Calculated properties

Within GGA-PBE, the (010) surface of Mo₂NbTi (space group Imm2) (8.8 Å film) (remark: doubtful: it includes the strain energy of another functional's geometry) is found to have a specific surface energy of 2.4 J m-2.
The (110) surface of beta-gallium mononitride (11.3 Å film) was studied in Tersoff (force field), where its specific surface energy equals 2.0 J m-2.
The (112̄0) surface of ScSe₂Tl (space group R3̄m) (3.9 Å film) was studied in PET-MAD-S 1.6 (machine-learned potential), where its specific surface energy equals 0.4 J m-2.
The (010) surface of FeB-type hafnium monosilicide (7.5 Å film) was studied in LDA (VWN) (remark: doubtful: it includes the strain energy of another functional's geometry), where its specific surface energy equals 2.2 J m-2.